First-principles data

Within DD-r2SCAN, Y on La's site next to interstitial H in hexagonal La2O3 [P-3m1] (in its lowest form at each charge) (remark: not checked against measurements) is found to have a lowest principal value of the defect elastic dipole, q = +1, Fermi energy at the valence-band maximum (expansion positive) of -4.3 eV, an intermediate principal value of the elastic dipole tensor (positive = expansive) for charge state +1, Fermi level at the VBM of -0.5 eV and a maximum eigenvalue of the elastic dipole tensor P_ij for q = +1 and E_F = E_VBM (positive = expansive) of 1.8 eV. Within HSE06 hybrid DFT, the Fe_Ga–Beᵢ center in gallium mononitride (in its lowest form at each charge) (remark: not checked against measurements) is found to have a lowest principal value of the defect elastic dipole, q = +2, Fermi energy at the valence-band maximum (expansion positive) of 9.1 eV, an intermediate principal value of the elastic dipole tensor (positive = expansive) for charge state +2, Fermi level at the VBM of 9.7 eV and a maximum eigenvalue of the elastic dipole tensor P_ij for q = +2 and E_F = E_VBM (positive = expansive) of 10.7 eV. Within HSE06 hybrid DFT, the Ga_Si–S_Si center in elemental silicon (in its lowest form at each charge) is found to have a lowest principal value of the defect elastic dipole, q = +1, Fermi energy at the valence-band maximum (expansion positive) of 1.5 eV, an intermediate principal value of the elastic dipole tensor (positive = expansive) for charge state +1, Fermi level at the VBM of 1.5 eV and a maximum eigenvalue of the elastic dipole tensor P_ij for q = +1 and E_F = E_VBM (positive = expansive) of 2.4 eV. Agᵢ in zircon-type hafnium(IV) silicate (in the lowest form on its migration path) was studied in HSE06 hybrid DFT (remark: a rival form or path lies close; the supercell may bias an open shell's anisotropy; not checked against measurements), where its algebraically smallest eigenvalue of P_ij, the elastic dipole tensor, in the 0 charge state (positive if the crystal expands) equals 13.8 eV, its middle principal value of the elastic dipole tensor P_ij at q = 0 (positive = expands the crystal) equals 20.1 eV and its largest principal value of the elastic dipole tensor in charge state 0 (positive for lattice expansion) equals 28.0 eV. The Be_Al–V_Al center in aluminium nitride (in its lowest form at each charge) was studied in DD-r2SCAN (remark: the spin is unsure; the pair may not be bound; not checked against measurements), where its lowest principal value of the defect elastic dipole, q = -2, Fermi energy at the valence-band maximum (expansion positive) equals -10.6 eV, its intermediate principal value of the elastic dipole tensor (positive = expansive) for charge state -2, Fermi level at the VBM equals 7.8 eV and its maximum eigenvalue of the elastic dipole tensor P_ij for q = -2 and E_F = E_VBM (positive = expansive) equals 10.7 eV. Within DD-r2SCAN, the La_Zr–Y_Zr center in hafnium zirconate [Pc] (an ordered alloy, in its lowest form at each charge) (remark: the pair may not be bound; not checked against measurements) is found to have a lowest principal value of the defect elastic dipole, q = -2, Fermi energy at the valence-band maximum (expansion positive) of 21.4 eV, an intermediate principal value of the elastic dipole tensor (positive = expansive) for charge state -2, Fermi level at the VBM of 33.6 eV and a maximum eigenvalue of the elastic dipole tensor P_ij for q = -2 and E_F = E_VBM (positive = expansive) of 36.8 eV. Within r2SCAN meta-GGA, Au_Ga in gallium monoarsenide (in its lowest form at each charge) (remark: the spin is unsure) is found to have an algebraically smallest eigenvalue of P_ij, the elastic dipole tensor, in the 0 charge state (positive if the crystal expands) of -1.0 eV, a middle principal value of the elastic dipole tensor P_ij at q = 0 (positive = expands the crystal) of 0.0 eV and a largest principal value of the elastic dipole tensor in charge state 0 (positive for lattice expansion) of 6.4 eV. Within HSE06 hybrid DFT, the C_O–Hf_Al center in alpha-aluminum(III) oxide (in its lowest form at each charge) (remark: not checked against measurements) is found to have a lowest principal value of the defect elastic dipole, q = -1, Fermi energy at the valence-band maximum (expansion positive) of 18.7 eV, an intermediate principal value of the elastic dipole tensor (positive = expansive) for charge state -1, Fermi level at the VBM of 32.2 eV and a maximum eigenvalue of the elastic dipole tensor P_ij for q = -1 and E_F = E_VBM (positive = expansive) of 34.2 eV. Fe_C in cubic diamond (carbon) (in its lowest form at each charge) was studied in DD-r2SCAN, where its lowest principal value of the defect elastic dipole, q = +1, Fermi energy at the valence-band maximum (expansion positive) equals 22.1 eV, its intermediate principal value of the elastic dipole tensor (positive = expansive) for charge state +1, Fermi level at the VBM equals 22.1 eV and its maximum eigenvalue of the elastic dipole tensor P_ij for q = +1 and E_F = E_VBM (positive = expansive) equals 26.5 eV. Nb on Zr's site next to Sc on Zr's site in monoclinic ZrO2 [P21/c] (in its lowest form at each charge) was studied in HSE06 hybrid DFT (remark: not checked against measurements), where its algebraically smallest eigenvalue of P_ij, the elastic dipole tensor, in the 0 charge state (positive if the crystal expands) equals -8.0 eV, its middle principal value of the elastic dipole tensor P_ij at q = 0 (positive = expands the crystal) equals -5.7 eV and its largest principal value of the elastic dipole tensor in charge state 0 (positive for lattice expansion) equals -4.5 eV. Within HSE06 hybrid DFT, the Nb_Hf–Hᵢ center in monoclinic hafnium(IV) oxide (in its lowest form at each charge) (remark: not checked against measurements) is found to have an algebraically smallest eigenvalue of P_ij, the elastic dipole tensor, in the 0 charge state (positive if the crystal expands) of -4.8 eV, a middle principal value of the elastic dipole tensor P_ij at q = 0 (positive = expands the crystal) of -1.7 eV and a largest principal value of the elastic dipole tensor in charge state 0 (positive for lattice expansion) of 0.6 eV. Ti on Zn's site in ZnTe [F-43m] (in its lowest form at each charge) was studied in DD-r2SCAN (remark: not checked against measurements), where its lowest principal value of the defect elastic dipole, q = +1, Fermi energy at the valence-band maximum (expansion positive) equals 3.8 eV, its intermediate principal value of the elastic dipole tensor (positive = expansive) for charge state +1, Fermi level at the VBM equals 3.8 eV and its maximum eigenvalue of the elastic dipole tensor P_ij for q = +1 and E_F = E_VBM (positive = expansive) equals 4.7 eV. Within r2SCAN meta-GGA, the Be_In–P_In center in indium monophosphide (in its lowest form at each charge) is found to have a lowest principal value of the defect elastic dipole, q = +1, Fermi energy at the valence-band maximum (expansion positive) of -16.9 eV, an intermediate principal value of the elastic dipole tensor (positive = expansive) for charge state +1, Fermi level at the VBM of -16.7 eV and a maximum eigenvalue of the elastic dipole tensor P_ij for q = +1 and E_F = E_VBM (positive = expansive) of -15.6 eV. The Zr_Si–V_Si center in α-quartz silicon(IV) oxide (in its lowest form at each charge) was studied in DD-r2SCAN (remark: the supercell may bias an open shell's anisotropy; depends on the cell's size; not checked against measurements), where its lowest principal value of the defect elastic dipole, q = -1, Fermi energy at the valence-band maximum (expansion positive) equals -9.7 eV, its intermediate principal value of the elastic dipole tensor (positive = expansive) for charge state -1, Fermi level at the VBM equals 4.3 eV and its maximum eigenvalue of the elastic dipole tensor P_ij for q = -1 and E_F = E_VBM (positive = expansive) equals 11.6 eV. The C_O–Ge_Ga center in beta-gallium sesquioxide (in its lowest form at each charge) was studied in r2SCAN meta-GGA (remark: not checked against measurements), where its lowest principal value of the defect elastic dipole, q = +1, Fermi energy at the valence-band maximum (expansion positive) equals -7.4 eV, its intermediate principal value of the elastic dipole tensor (positive = expansive) for charge state +1, Fermi level at the VBM equals 8.4 eV and its maximum eigenvalue of the elastic dipole tensor P_ij for q = +1 and E_F = E_VBM (positive = expansive) equals 9.3 eV. Within DD-r2SCAN, Ni_Ga in gallium monophosphide (in its lowest form at each charge) (remark: not checked against measurements) is found to have a lowest principal value of the defect elastic dipole, q = -2, Fermi energy at the valence-band maximum (expansion positive) of -6.1 eV, an intermediate principal value of the elastic dipole tensor (positive = expansive) for charge state -2, Fermi level at the VBM of -2.2 eV and a maximum eigenvalue of the elastic dipole tensor P_ij for q = -2 and E_F = E_VBM (positive = expansive) of -2.2 eV. Si on Al's site next to a vacancy of O in rhombohedral LaAlO3 [R-3c] (in its lowest form at each charge) was studied in HSE06 hybrid DFT (remark: rough, as the host's stress is far from linear; the pair may not be bound; the supercell may bias an open shell's anisotropy; not checked against measurements), where its lowest principal value of the defect elastic dipole, q = +2, Fermi energy at the valence-band maximum (expansion positive) equals -6.7 eV, its intermediate principal value of the elastic dipole tensor (positive = expansive) for charge state +2, Fermi level at the VBM equals -3.0 eV and its maximum eigenvalue of the elastic dipole tensor P_ij for q = +2 and E_F = E_VBM (positive = expansive) equals -2.0 eV. Within HSE06 hybrid DFT, Rh on Ge's site in rutile GeO2 [P42/mnm] (in its lowest form at each charge) (remark: the supercell may bias an open shell's anisotropy; not checked against measurements) is found to have an algebraically smallest eigenvalue of P_ij, the elastic dipole tensor, in the 0 charge state (positive if the crystal expands) of 3.4 eV, a middle principal value of the elastic dipole tensor P_ij at q = 0 (positive = expands the crystal) of 4.0 eV and a largest principal value of the elastic dipole tensor in charge state 0 (positive for lattice expansion) of 10.4 eV. Mg on Si's site next to Si on N's site in β-Si3N4 [P63/m] (in its lowest form at each charge) was studied in HSE06 hybrid DFT (remark: not checked against measurements), where its lowest principal value of the defect elastic dipole, q = +1, Fermi energy at the valence-band maximum (expansion positive) equals -5.4 eV, its intermediate principal value of the elastic dipole tensor (positive = expansive) for charge state +1, Fermi level at the VBM equals 3.6 eV and its maximum eigenvalue of the elastic dipole tensor P_ij for q = +1 and E_F = E_VBM (positive = expansive) equals 12.5 eV. Within HSE06 hybrid DFT, the Sc_Si–V_C center in 4H-carborundum (in its lowest form at each charge) (remark: the spin is unsure; not checked against measurements) is found to have a lowest principal value of the defect elastic dipole, q = -1, Fermi energy at the valence-band maximum (expansion positive) of -6.7 eV, an intermediate principal value of the elastic dipole tensor (positive = expansive) for charge state -1, Fermi level at the VBM of 5.9 eV and a maximum eigenvalue of the elastic dipole tensor P_ij for q = -1 and E_F = E_VBM (positive = expansive) of 21.1 eV. Within r2SCAN meta-GGA, the Ag_Zn–V_Zn center in sphalerite (zinc monosulfide) (in its lowest form at each charge) (remark: the pair may not be bound; not checked against measurements) is found to have a lowest principal value of the defect elastic dipole, q = -3, Fermi energy at the valence-band maximum (expansion positive) of -0.6 eV, an intermediate principal value of the elastic dipole tensor (positive = expansive) for charge state -3, Fermi level at the VBM of -0.4 eV and a maximum eigenvalue of the elastic dipole tensor P_ij for q = -3 and E_F = E_VBM (positive = expansive) of 0.3 eV. The Si_In–V_In center in CuAu-type InGaAs₂ (an ordered alloy, in its lowest form at each charge) was studied in DD-r2SCAN (remark: not checked against measurements), where its lowest principal value of the defect elastic dipole, q = -1, Fermi energy at the valence-band maximum (expansion positive) equals -23.4 eV, its intermediate principal value of the elastic dipole tensor (positive = expansive) for charge state -1, Fermi level at the VBM equals -13.9 eV and its maximum eigenvalue of the elastic dipole tensor P_ij for q = -1 and E_F = E_VBM (positive = expansive) equals -13.4 eV. Geᵢ in fluorite calcium difluoride (in the lowest form on its migration path) was studied in r2SCAN meta-GGA (remark: not checked against measurements), where its algebraically smallest eigenvalue of P_ij, the elastic dipole tensor, in the 0 charge state (positive if the crystal expands) equals 19.1 eV, its middle principal value of the elastic dipole tensor P_ij at q = 0 (positive = expands the crystal) equals 19.3 eV and its largest principal value of the elastic dipole tensor in charge state 0 (positive for lattice expansion) equals 19.3 eV. Within HSE06 hybrid DFT, Mg on In's site next to Zn on In's site in bixbyite In2O3 [Ia-3] (in its lowest form at each charge) (remark: the pair may not be bound; not checked against measurements) is found to have a lowest principal value of the defect elastic dipole, q = -2, Fermi energy at the valence-band maximum (expansion positive) of -6.7 eV, an intermediate principal value of the elastic dipole tensor (positive = expansive) for charge state -2, Fermi level at the VBM of -6.0 eV and a maximum eigenvalue of the elastic dipole tensor P_ij for q = -2 and E_F = E_VBM (positive = expansive) of -5.7 eV.